SrGaSiH (P3m1)
functional: SOGGA
calculated energy gap: 0.17 eV

Fe5Co2Ni (R3m), +2.4% isotropic strain within the (0001) plane
functional: HSE06
calculated energy gap: 0.00 eV